Simulation summary

Crystal & Space group & System & Theory & Result \\
\hline
orthorhombic W3Ag & No. 65 & at 1.5 GPa & PBEsol & maximum first-shell bond length around tungsten 3.207 Å; relative volume variation -0.597 % \\
orthorhombic W2MoO9 & No. 65 & +2% biaxial strain in the (010) plane & PBEsol & maximum first-shell bond length around tungsten 1.936 Å; lattice strain Δd/d0 of the (010) planes -0.628 % \\